r2SCAN+rVV10 predicts that C8H8BrNO2 [P2_1/c] has a per-atom electron population of the occupied C(2p) states of 2.6, a centroid of the occupied C 2p PDOS (E_VBM = 0) of -4.57 eV, a per-atom electron population of the occupied H(1s) states of 0.7, a centroid of the occupied H 1s PDOS (E_VBM = 0) of -4.68 eV, a per-atom electron population of the occupied O(2p) states of 4.3 and a centroid of the occupied O 2p PDOS (E_VBM = 0) of -3.33 eV.
r2SCAN+rVV10 predicts that Al1 Br1 Te1 [C2/m] has a per-atom electron population of the occupied Al(3p) states of 1.7, a per-atom electron population of the occupied Te(5s) states of 1.7, a centroid of the occupied Te 5s PDOS (E_VBM = 0) of -10.09 eV, a per-atom electron population of the occupied Te(5p) states of 4.3, a centroid of the occupied Te 5p PDOS (E_VBM = 0) of -1.74 eV and a per-atom electron population of the occupied Br(4p) states of 5.4.
r2SCAN+U predicts that Pb2NiWO6 [Fm-3m] has a per-atom electron population of the occupied Pb(6s) states of 1.9, a centroid of the occupied Pb 6s PDOS (E_VBM = 0) of -5.66 eV, a per-atom electron population of the occupied Pb(6p) states of 0.8, a centroid of the occupied Pb 6p PDOS (E_VBM = 0) of -3.35 eV, a per-atom electron population of the occupied Ni(3d) states of 8.2 and a centroid of the occupied Ni 3d PDOS (E_VBM = 0) of -2.33 eV.
r2SCAN+rVV10 predicts that C3H7N2O4PS [P2_1/c] has a per-atom electron population of the occupied C(2p) states of 2.6, a centroid of the occupied C 2p PDOS (E_VBM = 0) of -5.46 eV, a per-atom electron population of the occupied H(1s) states of 0.5, a centroid of the occupied H 1s PDOS (E_VBM = 0) of -7.77 eV, a per-atom electron population of the occupied P(3p) states of 1.1 and a centroid of the occupied P 3p PDOS (E_VBM = 0) of -6.13 eV.
r2SCAN predicts that Cu4 Ge4 Nd3 [Immm] has a per-atom electron population of the occupied Nd(5d) states of 2.3, an occupied Nd 5d band center relative to the Fermi level of -2.48 eV, a per-atom electron population of the occupied Cu(3d) states of 9.7, an occupied Cu 3d band center relative to the Fermi level of -3.02 eV, a per-atom electron population of the occupied Ge(4s) states of 1.4 and an occupied Ge 4s band center relative to the Fermi level of -8.61 eV.
r2SCAN predicts that ScTiMo2C3 [Cm] has a per-atom electron population of the occupied C(2p) states of 3.2 and an occupied C 2p band center relative to the Fermi level of -4.12 eV.
r2SCAN predicts that GdPdCd [P-62m] has a per-atom electron population of the occupied Cd(4d) states of 9.9 and an occupied Cd 4d band center relative to the Fermi level of -9.03 eV.
r2SCAN predicts that Ga1 Ni2 Y1 [Pmma] has a per-atom electron population of the occupied Y(4d) states of 2.2, an occupied Y 4d band center relative to the Fermi level of -2.61 eV, a per-atom electron population of the occupied Ni(3d) states of 8.9, an occupied Ni 3d band center relative to the Fermi level of -1.97 eV, a per-atom electron population of the occupied Ga(4s) states of 1.2 and an occupied Ga 4s band center relative to the Fermi level of -6.89 eV.